* dried amorphous SiO2, with strained, exposed Si and 1.4 free OH per nm², C atom (bonded to 2 O and C) of intact adsorbed EtCOOH, coverage 0.69 per nm²: PBEsol ΔSCF on r²SCAN+rVV10 geometries (remark: its lab check passed, but had no case like this; one small patch, and a learned potential made the glass; the surface is metastable, as it has a lower form; at best metastable, as a reacted form is lower; less sure, as electrons probably drifted into a level that the hole pulls down) C 1s core-electron binding energy (CEBE) from the adsorbate-free substrate's vacuum level on a scale anchored to one measured line 295.63 eV
* Ru(0001) surface with a 1/4 ML p(2×2) oxygen adlayer in hcp hollow sites, C atom (bonded to 2 H and 2 C) of intact adsorbed (2,4-dimethylpentadienyl)(ethylcyclopentadienyl)ruthenium, adsorbed at an areal density of 0.99/nm²: RPBE ΔSCF on r²SCAN+rVV10 geometries (remark: its lab check passed, but had no case like this; the hole is probably overscreened in this small cell) Fermi-referenced C 1s XPS binding energy calibrated to a single measured peak 285.33 eV
* bare, unpassivated (-111) surface of the monoclinic polymorph of HfO2, C atom (in C2H6N; bonded to 3 H and N; one of 2 alike) of the adsorbed product of the step HfCp(NMe2)3 → Hf(C5H5)(NMe2)2* + NMe2*, adsorbed at an areal density of 0.76/nm²: HSE06 ΔSCF on r²SCAN+rVV10 geometries (remark: its lab check passed, but had no case like this; the product may have lower forms) C 1s core-electron binding energy (CEBE) from the adsorbate-free substrate's vacuum level on a scale anchored to one measured line 289.95 eV